Simulation summary

We ran HSE06 on monoclinic Tb5Br8 (C2/m, monoclinic) (remark: 4f moments left out) and found that its maximum absolute local magnetic moment on Tb (atomic-sphere integration) is 0.38 μB.
We ran HSE06 on Sr3LaFe2O8 (Amm2) and found that its maximum absolute local magnetic moment on Fe (atomic-sphere integration) is 3.86 μB and its maximum absolute local magnetic moment on O (atomic-sphere integration) is 0.17 μB.
When cubic Sr2NiCmO6 (Fm-3m, cubic) is calculated with HSE06, the max abs(m_Cm) within atomic spheres is 5.09 μB, the maximum absolute local magnetic moment on Ni (atomic-sphere integration) is 1.30 μB and the maximum absolute local magnetic moment on O (atomic-sphere integration) is 0.17 μB.
When monoclinic Sr2LaWO6 (C2/m, monoclinic) is calculated with HSE06, the maximum absolute local magnetic moment on W (atomic-sphere integration) is 0.41 μB.
We ran HSE06 on monoclinic BaAuF6 (C2/m, monoclinic) and found that its maximum absolute local magnetic moment on Au (atomic-sphere integration) is 0.39 μB and its maximum absolute local magnetic moment on F (atomic-sphere integration) is 0.22 μB.
We ran HSE06 on MgNi2O4 (Cm) and found that its maximum absolute local magnetic moment on Ni (atomic-sphere integration) is 1.70 μB and its maximum absolute local magnetic moment on O (atomic-sphere integration) is 0.17 μB.
When orthorhombic Fe2OBr2 (Fddd, orthorhombic) is calculated with HSE06, the maximum absolute local magnetic moment on Fe (atomic-sphere integration) is 3.39 μB.
When beta-TiCl3 (P63/mcm) is calculated with HSE06, the maximum absolute local magnetic moment on Ti (atomic-sphere integration) is 0.72 μB.
When alpha-Sr2CrO4 (I4/mmm) is calculated with HSE06, the maximum absolute local magnetic moment on Cr (atomic-sphere integration) is 1.68 μB.
We ran HSE06 on tetragonal Ti2CuBi3 (P-4m2, tetragonal) and found that its maximum absolute local magnetic moment on Ti (atomic-sphere integration) is 0.57 μB.
We ran HSE06 on trigonal MgIr2O6 (P321, trigonal) and found that its maximum absolute local magnetic moment on Ir (atomic-sphere integration) is 0.78 μB and its maximum absolute local magnetic moment on O (atomic-sphere integration) is 0.28 μB.
We ran HSE06 on CaIrF6 (Fm-3m) and found that its maximum absolute local magnetic moment on Ir (atomic-sphere integration) is 0.54 μB.
When monoclinic Sr3Ca5Mn7FeO24 (Cm, monoclinic) is calculated with HSE06, the maximum absolute local magnetic moment on Fe (atomic-sphere integration) is 3.43 μB and the maximum absolute local magnetic moment on Mn (atomic-sphere integration) is 2.64 μB.
When CoSnAs (Pmn21) is calculated with HSE06, the maximum absolute local magnetic moment on Co (atomic-sphere integration) is 1.30 μB.
When La3Hf2N6 (I4/mmm) is calculated with HSE06, the maximum absolute local magnetic moment on N (atomic-sphere integration) is 0.24 μB.
We ran HSE06 on monoclinic vanadium(III) oxyfluoride (P2_1, monoclinic) and found that its maximum absolute local magnetic moment on V (atomic-sphere integration) is 1.52 μB.
We ran HSE06 on Bi12ZnO20 (I23) and found that its maximum absolute local magnetic moment on O (atomic-sphere integration) is 0.16 μB.
We ran HSE06 on orthorhombic RbSrTiF6 (Imma, orthorhombic) and found that its maximum absolute local magnetic moment on Ti (atomic-sphere integration) is 0.71 μB.
When monoclinic YBiFe6(BO3)8 (P2, monoclinic) is calculated with HSE06, the maximum absolute local magnetic moment on Fe (atomic-sphere integration) is 4.08 μB.
We ran HSE06 on monoclinic CsKMnI4 (P2_1/m, monoclinic) and found that its maximum absolute local magnetic moment on Mn (atomic-sphere integration) is 4.49 μB.
When trigonal FePtPaO6 (P-31c, trigonal) is calculated with HSE06, the maximum absolute local magnetic moment on Fe (atomic-sphere integration) is 4.08 μB.
When triclinic Sr2CoPdO6 (P-1, triclinic) is calculated with HSE06, the maximum absolute local magnetic moment on Co (atomic-sphere integration) is 2.68 μB.
When LiMnBr3 (P21/m) is calculated with HSE06, the maximum absolute local magnetic moment on Mn (atomic-sphere integration) is 4.49 μB.
When MnSnF4 (C2/c) is calculated with HSE06, the maximum absolute local magnetic moment on Mn (atomic-sphere integration) is 4.22 μB.
We ran HSE06 on hexagonal BaNb10SiO19 (P6_3, hexagonal) and found that its maximum absolute local magnetic moment on Nb (atomic-sphere integration) is 0.27 μB.
When Fe2O(CO3)2 (P321) is calculated with HSE06, the maximum absolute local magnetic moment on Fe (atomic-sphere integration) is 3.71 μB.
We ran HSE06 on monoclinic Re2OCl8 (C2/m, monoclinic) and found that its maximum absolute local magnetic moment on Re (atomic-sphere integration) is 0.75 μB, its maximum absolute local magnetic moment on O (atomic-sphere integration) is 0.20 μB and its maximum absolute local magnetic moment on Cl (atomic-sphere integration) is 0.12 μB.
When monoclinic Ba2Ni3Fe8Sb2O22 (C2/m, monoclinic) is calculated with HSE06, the maximum absolute local magnetic moment on Fe (atomic-sphere integration) is 4.00 μB, the maximum absolute local magnetic moment on Ni (atomic-sphere integration) is 1.66 μB and the maximum absolute local magnetic moment on O (atomic-sphere integration) is 0.29 μB.
We ran HSE06 on Tl2PbFeBr6 (P-1) and found that its maximum absolute local magnetic moment on Fe (atomic-sphere integration) is 3.61 μB.
We ran HSE06 on Cs2MoF7 (C2/c) and found that its maximum absolute local magnetic moment on Mo (atomic-sphere integration) is 0.55 μB.
When trigonal MnPtTiO6 (P-31c, trigonal) is calculated with HSE06, the maximum absolute local magnetic moment on Mn (atomic-sphere integration) is 2.64 μB.
We ran HSE06 on triclinic Ni(O2)2(SO4)2 (P-1, triclinic) and found that its maximum absolute local magnetic moment on O (atomic-sphere integration) is 0.56 μB.